Within DFT-r2SCAN, a Zn atom (bonded to 4 O; 2.80 Å from the defect) at an O vacancy (charge +2; the missing O was bonded to 2 In and 2 Zn; nearest metals Zn at 2.1 Å, Zn at 2.3 Å, In at 2.4 Å, In at 2.4 Å and Zn at 2.8 Å) in In-Zn-O in the amorphous phase (In:Zn at. ratio 1:2) (remark: such values missed their lab check; a learned potential made the glass; includes a lasting rearrangement of the glass) is found to have a zinc-67 quadrupolar coupling C_Q of 33.7 MHz and an EFG asymmetry parameter η of 0.53.
A Zn atom (bonded to 3 O; to 4 O without the defect; 3.94 Å from the defect) at interstitial H (charge -1; as a hydroxyl; nearest metals Ga at 2.5 Å, Zn at 2.6 Å, Zn at 2.7 Å, Zn at 2.8 Å and Ga at 2.8 Å) in amorphous Ga-Zn oxide (Ga:Zn = 1:2) was studied in HSE06 on r2SCAN geometries (remark: such values missed their lab check; a learned potential made the glass; metals trap two of the electrons, and in HSE06 such forms are almost never as stable as charge +1), where its zinc-67 quadrupolar coupling C_Q equals 38.8 MHz.
Within LAK on r2SCAN geometries, a Zn atom (bonded to 3 O; to 4 O without the defect; 1.79 Å from the defect) at an O vacancy (charge 0; the missing O was bonded to 2 In and 2 Zn; nearest metals Zn at 1.8 Å, In at 2.2 Å, In at 2.2 Å, Zn at 2.4 Å and Zn at 3.1 Å) in In-Zn-O in the amorphous phase (In:Zn at. ratio 1:3) (remark: such values missed their lab check; a learned potential made the glass; it may ionize in a larger cell) is found to have a zinc-67 quadrupolar coupling C_Q of -13.3 MHz.
Within r2SCAN with semicore states, a Zn atom (bonded to 4 O at 1.96 to 2.05 Å) in Ga-Zn-O in the amorphous phase (Ga:Zn at. ratio 1:5) (quenched structure 5, no defects) (remark: such values missed their lab check; a learned potential made the glass) is found to have a zinc-67 quadrupolar coupling C_Q of 20.4 MHz.
Within HSE06 on r2SCAN geometries, a Zn atom (bonded to 4 O; 2.59 Å from the defect) at interstitial H (charge -1; as a hydroxyl; nearest metals Ga at 2.4 Å, Zn at 2.5 Å, Zn at 2.6 Å, Zn at 2.6 Å and Ga at 2.7 Å) in amorphous Ga-Zn oxide (Ga:Zn = 2:1) (remark: such values missed their lab check; a learned potential made the glass; metals trap two of the electrons; includes a lasting rearrangement of the glass) is found to have a zinc-67 quadrupolar coupling C_Q of -16.3 MHz.